Calculated properties

We ran Boltzmann equation in r2SCAN+U on ZnFe₂O₄ in Imma (remark: without scattering by spins) and found that its κ_lat anisotropy ratio (max/min) at 300 K from BTE calculations using r2SCAN with a Hubbard U correction is 1.12, its lattice thermal conductivity along the least conductive direction at 300 K (BTE, r2SCAN+U) is 12.08 W m⁻¹ K⁻¹, its directionally averaged κ_L at 300 K (BTE, r2SCAN+U) is 12.79 W m⁻¹ K⁻¹ and its average lattice thermal conductivity at 300 K for a grain size of 50 nm (r2SCAN+U) is 5.0 W m⁻¹ K⁻¹. When ZnFe2O4 (Fd-3m) is measured, the thermal conductivity is 0.04 W/(cm K), or 4 W/(m K) (ceramic, 300 K, sintered at 1300 C, longitudinal heat flow). When CsGaS₃ in P2₁/c is calculated with DFT-r2SCAN, the ε_elec from r2SCAN is 3.70. We ran r2SCANh on Sr₂CaWO₆ in Pmmn and found that its magnetic moment is 0.00 Bohr magnetons per atom. We ran DFT-r2SCAN on the (100) surface of La4Ge2Bi in I-42d and found that its E_vac − E_F is 2.12 eV. We ran DFT-r2SCAN on Sr2EuCu3O7 in Pmmm and found that its bulk modulus B is 137 GPa. When TlZr3N2 in P63/mmc is calculated with DFT-r2SCAN, the calculated bandgap energy is 0.00 eV. We ran DFT-r2SCAN on Cu₂ZnGeTeS₃ (101) in P1 and found that its surface energy γ is 0.48 J/m^2. When Sc2Hf3N4 in C2/m is calculated with isotropic Eliashberg theory in r2SCAN, the isotropic Eliashberg T_c is 1.9 K. When Ra₃MoO₆ in Fm3̄m is calculated with DD-r2SCANH with spin-orbit coupling, the calculated bandgap energy is 3.89 eV. When ordered Ga₀.₅Al₀.₅Br₂ in Pnna is calculated with DFT-r2SCAN, the effective mass of electrons is 1.62 m_e. When Sc₄GeSe₃ in C2/m is calculated with DFT-r2SCAN, the magnetic moment is 0.00 Bohr magnetons per atom. When Ag₂W₂O₇ in P1̄ is calculated with DFT-r2SCAN, the ε_elec from r2SCAN is 5.01. We ran DFT-r2SCAN on Ca₂RuGa₃ in P6₃/mmc and found that its calculated bandgap energy is 0.00 eV. We ran r2SCAN+rVV10 on BaCu2Se2 in Pnma and found that its magnetic moment is 0.00 Bohr magnetons per atom. When Gd₂Cl₃ in C2/m is calculated with DFT-r2SCAN, the magnetic moment is 0.00 Bohr magnetons per atom. When Ge2VO6 in C2/c is calculated with HSE06, on the structure from r2SCAN+U, of the electrons alone, at long wavelengths, the optical birefringence is 0.089 and the optical index n is 1.938.